- Hf2ZrTiO8 (P-42m): GGA-PBE (remark: doubtful: the cell and its end members may not have kept one structure) energy of mixing from HfZrO4 and HfTiO4 in the Pban structure -7.194 meV/atom